- ZrIr2Co (P4/mmm), -3.6% biaxial strain in the (100) plane, other dimensions held: DFT (PBEsol) mean Fermi velocity 4.447 10⁵ m/s, energy relative to the unstrained cell 79.50 meV/atom, mean in-plane stress, positive in tension -26.52 GPa
- rhombohedral TiSe₂ (titanium(IV) selenide) (R-3m, #166), +0.8% biaxial strain in the (0001) plane: rev-vdW-DF2 mean Fermi velocity 3.690 10⁵ m/s, energy relative to the unstrained cell 0.930 meV/atom, mean in-plane stress, positive in tension 0.900 GPa
- CdBiSeS (R3m): DFT (r2SCAN) (remark: doubtful) mean Fermi velocity 6.061 10⁵ m/s
- cubic MgCa intermetallic (Pm-3m, #221): BLYP (remark: doubtful) mean Fermi velocity 5.314 10⁵ m/s, Poisson's ratio (Hill average) 0.243
- tetragonal GaMnRh₂ intermetallic (P4/mmm, #123): WC (remark: doubtful) mean Fermi velocity 2.903 10⁵ m/s
- tetragonal Fe₂NiPd intermetallic (P4/mmm, #123): DFT-LDA (remark: doubtful) mean Fermi velocity 4.606 10⁵ m/s
- cubic YAs (yttrium monoarsenide) (Pm-3m, #221), on the lattice of YSb: DFT (PBEsol) (remark: doubtful) mean Fermi velocity 3.690 10⁵ m/s
- cubic RuPtNiAl intermetallic (F-43m, #216): hybrid DFT (HSE06) mean Fermi velocity 2.069 10⁵ m/s
- tetragonal Ni₂CuIn intermetallic (P4/mmm, #123): WC (remark: doubtful) mean Fermi velocity 4.044 10⁵ m/s
- orthorhombic AgCuAuSn intermetallic (Pmmm, #47): DFT (PBEsol) (remark: doubtful) mean Fermi velocity 11.12 10⁵ m/s
- cubic VRh₃ intermetallic (Pm-3m, #221), +1.6% biaxial strain in the (001) plane, other dimensions held: vdW-DF-C09 mean Fermi velocity 4.708 10⁵ m/s, energy relative to the unstrained cell 13.82 meV/atom, mean in-plane stress, positive in tension 9.726 GPa
- tetragonal AgPt intermetallic (P4/mmm, #123): DFT-LDA (remark: doubtful) mean Fermi velocity 5.343 10⁵ m/s
- tetragonal calcium indium antimonide (CaIn₂Sb) (P4/mmm, #123), at 4.5 GPa: WC (remark: doubtful) mean Fermi velocity 7.651 10⁵ m/s
- cubic RuPtRhAl intermetallic (F-43m, #216), on the lattice of RuPtNiAl: MVS mean Fermi velocity 2.272 10⁵ m/s
- L12 FePd₃, at 5 GPa: DFT (PBEsol) (remark: doubtful) mean Fermi velocity 2.748 10⁵ m/s
- rhombohedral Sr₂PtLi intermetallic (R3m, #160), on the lattice of Sr2PtZn: hybrid DFT (HSE06) (remark: doubtful) mean Fermi velocity 5.122 10⁵ m/s
- hexagonal PdS (palladium monosulfide) (P6₃/mmc, #194), -2% biaxial strain in the (0001) plane: DFT-LDA (remark: doubtful) mean Fermi velocity 3.422 10⁵ m/s
- BaLa2Ir (R-3m), +0.5% biaxial strain in the (0001) plane: vdW-DF-cx (remark: doubtful) mean Fermi velocity 2.999 10⁵ m/s
- hexagonal HfN (hafnium(III) nitride) (P6₃/mmc, #194), started as P63/mmc: DFT (PBEsol) (remark: doubtful) mean Fermi velocity 5.100 10⁵ m/s
- hexagonal InBi (indium monobismuthide) (P-6m2, #187), +2% uniaxial strain along [0001], other dimensions held: DFT (PBEsol) mean Fermi velocity 9.596 10⁵ m/s, energy relative to the unstrained cell 2.585 meV/atom, uniaxial stress, positive in tension 1.477 GPa
- cubic YSb (yttrium monoantimonide) (Pm-3m, #221), on the lattice of LaSb: DFT (r2SCAN) (remark: doubtful) mean Fermi velocity 3.642 10⁵ m/s
- InP (Pm-3m): hybrid DFT (HSE06) mean Fermi velocity 10.05 10⁵ m/s
- cubic YPt₃ intermetallic (Pm-3m, #221), on the lattice of YSn3: rev-vdW-DF2 (remark: doubtful) mean Fermi velocity 2.777 10⁵ m/s
- L12 VPd₃, +0.5% biaxial strain in the (001) plane: DFT (PBEsol) (remark: doubtful) mean Fermi velocity 2.106 10⁵ m/s
- hcp Ta (P63/mmc): revTPSS (remark: doubtful) mean Fermi velocity 4.662 10⁵ m/s
- WCo2Ni (P4/mmm): r²SCAN+rVV10 mean Fermi velocity 2.447 10⁵ m/s
- rhombohedral CaAl₂ intermetallic (R-3m, #166): LAK (remark: doubtful) mean Fermi velocity 8.361 10⁵ m/s
- anti-CdI2-type ditantalum carbide: rev-vdW-DF2 (remark: doubtful) mean Fermi velocity 4.100 10⁵ m/s
- HgTe (P63/mmc), at 1 GPa: optB86b-vdW (remark: doubtful) mean Fermi velocity 3.376 10⁵ m/s
- L12 Ni₃Sn, +1% biaxial strain in the (001) plane: WC mean Fermi velocity 1.489 10⁵ m/s, mean in-plane stress, positive in tension 2.511 GPa
- Nb2MoRu (P4/mmm): DFT-LDA (remark: doubtful) mean Fermi velocity 3.721 10⁵ m/s
- B2 yttrium(III) phosphide: MS2 (remark: doubtful) mean Fermi velocity 4.059 10⁵ m/s